Calculated properties

Calculations on the (001) surface of Hf3N4 in Pnma with DFT-r2SCAN yield a surface energy of 1.4 J/m². With r²SCAN+U, we obtain for cubic Hg₃V₂O₈ in P4₃32, No. 212 a net magnetic moment of 0.0 μB per atom. Calculations on orthorhombic Al₄Ge₃Sb₄SiO₂₄ in Cmm2, No. 35 with DFT-HSE06 yield a theoretical band gap with spin-orbit coupling of 4.06 eV. With DFT-r2SCAN, we obtain for triclinic Th₁₃N₁₄ in P1̄, No. 2 a surface energy of the lowest termination of the easiest face of 0.92 J/m² and a work function of the lowest termination of the easiest face of 1.92 eV. With DFT-r2SCAN, we obtain for rhombohedral Mg₂Ni₃Ga(011̄5) in R3̄m, No. 166 (without spin polarization) a work function of 4.2 eV. Calculations on orthorhombic HfZr₂(3 1 0) in Cmcm, No. 63 with DFT-r2SCAN yield a work function of 3.8 eV. With DFT-PBEsol, we obtain for CsPaO3 in Pm-3m a shear modulus of 71 GPa and a Young's modulus of 182 GPa. With r²SCAN+U, we obtain for Ca3VO4 in I4/mmm a bulk modulus of 130 GPa. Calculations on rhombohedral Ba₅Ru₂O₉I₂(0001) in R3m, No. 160 with r²SCAN+rVV10 yield an ionization potential of 5.4 eV. Calculations on the (100) surface of Li2TlCa4InO8 in I4mm (against: TiO2) with band alignment in G0W0 (on r²SCAN's bands) (remark: a learned potential puts a cut that couldn't be used 0.09 J/m² lower) yield an ionisation energy by G0W0 of 5.15 eV, an electron affinity by G0W0 of 3.98 eV, a barrier for electrons from rutile TiO2 by G0W0 at the most stable face of 0.80 eV, a barrier for holes from rutile TiO2 by G0W0 of -3.02 eV and a limiting barrier from rutile TiO2 by G0W0 of -3.02 eV. With DFT-r2SCAN, we obtain for orthorhombic HgZn₃O₄ in Pmn2₁, No. 31 a shear modulus of 29 GPa and a Young's modulus of 81 GPa. With DFT-PBEsol, we obtain for orthorhombic Li₄MgPd₄Cu in Cmmm, No. 65 a volume of 14 Å³ per atom.